Calculated properties

When Al6Sb2PAs3 in P31m, No. 157 is calculated with DFT (PBEsol), the hole effective mass m_h* harmonically averaged over directions is 0.280 m_0, the Voigt–Reuss–Hill shear modulus is 34.76 GPa, the Young's modulus (Voigt–Reuss–Hill average) is 88.90 GPa, the Γ-point frequency of the computational cell's topmost phonon branch is 421.1 cm⁻¹, the ΔE_mix vs. P3m1 Al2PAs and P3m1 Al2SbAs is -6.381 meV per atom and the ν_VRH is 0.279.

We ran DFT-LDA on the (11-20) surface of InScO3 in R3c (8.2 Å film) (remark: doubtful: it includes the strain energy of another functional's geometry) and found that its surface formation energy is 1.6 J/m2.

We ran DFT (PBEsol) on the AlAg3(100) surface in I4/mmm, No. 139 (film 8.0 angstroms in thickness) (remark: doubtful: the k-mesh, or the interpolation on it, may be too coarse) and found that its WF is 4.4 eV.

We ran MACE-MPA-0 (machine-learned potential) on a sheet of germanium monosulfide and found that its Γ-point frequency of the computational cell's topmost phonon branch is 303.4 cm⁻¹.

We ran PET-OMat-S (machine-learned potential) on the neutral nitrogen vacancy in AlScN2 in C2/m, No. 12 (biaxial ε_∥ = +1% in (11-20) ({110} in cubic indices), 36 atoms/cell, μ_i from the pure elements) and found that its formation energy is 4.0 eV.

We ran DFT (r2SCAN) on a neutral N vacancy in rock-salt ZrN in Fm-3m (32-atom cell, Zr-rich) and found that its formation energy is -0.3 eV.

When the Cd4BeSe2Te3(010) surface in Cm, No. 8 (film 6.5 angstroms in thickness) is calculated with DFT (PBEsol), the electron affinity χ is 3.8 eV.

When platinum-site iridium in Ni3PtFe4 in Cmmm, No. 65 (1 out of 4) is calculated with DFT (PBE), the cell parameter a is 5.136 Å, the b-axis length is 7.278 Å, the cell length c is 5.143 Å, the avg. dopant–NN distance (12 neighbors) is 2.572 Å and the relative change in mean atomic volume is -0.388 %.

We ran HSEsol on Ga2Tl2SSe3 in P3m1, No. 156 and found that its computed largest gap near E_F is 0.410 eV and its computed HOMO-LUMO energy gap ΔE_HL is 0.410 eV.

We ran DFT (PBEsol) on carbon-site nitrogen in rocksalt silicon carbide (1 out of 27) and found that its energy of substitution is -2.0 eV.

We ran PET-OMat-S (machine-learned potential) on the neutral selenium vacancy (site 2 of 2) in Li2NaKSe2 in P4mm, No. 99 (24-atom supercell, elemental reference states) and found that its formation energy is 4.2 eV.

We ran DFT (PBEsol) on Sc3In3Ga2BAl3N12 in P3, No. 143 and found that its hole effective mass m_h* harmonically averaged over directions is 0.772 m_0, its Voigt–Reuss–Hill shear modulus is 68.04 GPa, its Young's modulus (Voigt–Reuss–Hill average) is 179.9 GPa, its Γ-point frequency of the computational cell's topmost phonon branch is 761.1 cm⁻¹, its ΔE_mix vs. P31m Sc3Ga5BAl3N12 and P31m Sc3In5BAl3N12 is 8.114 meV per atom and its ν_VRH is 0.322.